Simulation summary

1. Rb2AgTlI4 in P2/m: r2SCAN+rVV10+SOC directional harmonic mean hole mass ⟨1/m_h*⟩⁻¹ 1.185 m_e
2. Hf2GeSiO8 in C2/m: PBEsol (remark: doubtful: two programs disagree under PBEsol) directional harmonic mean hole mass ⟨1/m_h*⟩⁻¹ 1.765 m_e
3. NaIrS2 in P-3m1: GAM directional harmonic mean hole mass ⟨1/m_h*⟩⁻¹ 1.028 m_e, polycrystalline shear modulus in the Voigt-Reuss-Hill approximation 38.21 GPa, Hill Young's modulus E_H 96.75 GPa, C11 167.9 GPa, C12 49.00 GPa
4. LuBr2Cl in P1: rVV10 directional harmonic mean hole mass ⟨1/m_h*⟩⁻¹ 0.976 m_e, polycrystalline shear modulus in the Voigt-Reuss-Hill approximation 7.40 GPa, Hill Young's modulus E_H 18.99 GPa, ν_VRH 0.283
5. MgCdZn2Te4 in R3m: r2SCAN directional harmonic mean hole mass ⟨1/m_h*⟩⁻¹ 0.306 m_e
6. InAl2P2As in Imm2: r2SCAN (remark: doubtful) directional harmonic mean hole mass ⟨1/m_h*⟩⁻¹ 0.535 m_e
7. ScAl5N6 in P3m1: r2SCAN directional harmonic mean hole mass ⟨1/m_h*⟩⁻¹ 1.415 m_e
8. Lu5YO9 in P3m1: PBEsol directional harmonic mean hole mass ⟨1/m_h*⟩⁻¹ 0.933 m_e, polycrystalline shear modulus in the Voigt-Reuss-Hill approximation 48.16 GPa, Hill Young's modulus E_H 131.4 GPa, C11 270.2 GPa, C12 157.2 GPa
9. LiScPtSn in F-43m: LDA directional harmonic mean hole mass ⟨1/m_h*⟩⁻¹ 0.363 m_e
10. Al7NAs6 in R3: AK13 directional harmonic mean hole mass ⟨1/m_h*⟩⁻¹ 0.685 m_e
11. Sr2Ca2Mg2SbAsP2 in Cm: r2SCAN directional harmonic mean hole mass ⟨1/m_h*⟩⁻¹ 0.353 m_e, maximum zone-centre vibrational frequency of the computational cell 304.8 cm^-1, enthalpy of mixing ΔH_mix from the Cm end members Sr2Ca2Mg2AsP3 and Sr2Ca2Mg2Sb3As 12.54 meV per atom
12. elpasolite Cs2NaLuBr6 in Fm-3m: N12 (remark: doubtful) directional harmonic mean hole mass ⟨1/m_h*⟩⁻¹ 1.480 m_e
13. ordered Mg0.5Zn0.5Se in Cm: r2SCAN directional harmonic mean hole mass ⟨1/m_h*⟩⁻¹ 0.420 m_e, maximum zone-centre vibrational frequency of the computational cell 303.9 cm^-1
14. Rb2LiBi in Cmcm: TASK (remark: doubtful) directional harmonic mean hole mass ⟨1/m_h*⟩⁻¹ 3.621 m_e
15. Li2HgSiS2Se2 in Fmm2: HISS+SOC (remark: doubtful) directional harmonic mean hole mass ⟨1/m_h*⟩⁻¹ 0.887 m_e
16. Mg2Sn2Se3Te in Cm: r2SCAN directional harmonic mean hole mass ⟨1/m_h*⟩⁻¹ 0.236 m_e